First-principles data

According to r2SCAN+rVV10, a cluster of 3 Ni atoms on Mo(110) precovered with 0.5 ML of O at threefold sites in a (2×1) pattern (lowest-energy configuration found, surface reaction allowed) (remark: it reacts with the surface, and a lower structure may well be missing) has a shortest Ni-Ni distance in the cluster of 2.28 Å, a d_min(O_surf) of 1.84 Å, a net Bader charge of the cluster of 0.09 e, a net spin magnetisation of the cluster by Hirshfeld partitioning of 1.1 Bohr magnetons and an adhesion energy of the cluster to the support, without cluster relaxation energy (positive = attractive) of 8.14 eV.